First-principles data

According to HSE06, Hg<sub>6</sub>S<sub>2</sub>Te<sub>3</sub>Se (P1) has an energy of mixing from Hg3SSe2 and Hg3STe2 in the Cc structure of 3.370 meV/atom.